HSE06 hybrid DFT gives ZnCd4SeS4 (P1) a crystal density of 4.809 g/cm³, a mean nearest-neighbour (NN) spacing of 2.464 Å, an a of 5.845 Å, a lattice parameter b of 7.140 Å, a c-axis length of 7.158 Å and an average distance between Se and its 4 nearest neighbours of 2.603 Å.